{"formula": "BaCaSb2N2", "sg": "P-4m2", "xc": "rev-vdW-DF2", "remark": "doubtful: it includes the strain energy of another functional's geometry", "ΔEf [eV atom⁻¹]": -0.35}